Calculated properties

At the r2SCAN meta-GGA level, hexagonal copper(II) selenide shows an average Cu 2p3/2 screening shift of 0.28 eV.